First-principles data

formula, case, functional, remark, iodine–carbon separation in the transition state for the bond that breaks [Å]
bare a-InGaZnO₄, "etch step CF3I(g) → CF3 (on 1 O) + I (on 2 Zn) (CF3I breaking its C-I bond), 1.16 nm² cell", r2SCAN+rVV10, one patch of a glass that a learned potential made, 2.91